{"formula": "PdPtTe2Se2", "sg": "P2/m", "xc": "r²SCAN", "density of states within about 0.2 eV of the Fermi level [states/eV per atom]": 0.384}
{"formula": "PtZrTiS6", "case": "two-dimensional (2D) nanosheet", "xc": "PW91", "electron affinity [eV]": 5.29}
{"formula": "Nb2ZrMoO8", "sg": "Pmm2", "case": "uniaxial [010] strain of -1.5%", "xc": "GGA-PBE", "density of states within about 0.4 eV of the Fermi level [states/eV per atom]": 0.826}
{"formula": "GeSi6C6Sn", "sg": "R3m", "case": "-2% uniaxial strain along [11-20]", "xc": "MACE-MPA-0 (machine-learned potential)", "energy relative to the unstrained cell [meV/atom]": 3.791, "uniaxial stress, positive in tension [GPa]": -4.956}
{"formula": "SnSiC2", "sg": "P-4m2", "xc": "GGA-PBE", "computed smallest direct gap [eV]": 2.075}
{"formula": "As8Te9", "sg": "R-3m", "xc": "r²SCAN+D3(BJ)", "remark": "doubtful: it includes the strain energy of another functional's geometry", "energy of formation [eV per atom]": 0.04}
{"formula": "CuSn3O4", "sg": "P4mm", "case": "-1% equibiaxial strain in (001)", "xc": "LDA", "density of states within about 0.2 eV of the Fermi level [states/eV per atom]": 0.209}
{"formula": "WTaSe4", "sg": "P-3m1", "xc": "LDA", "energy of formation [eV per atom]": -0.66}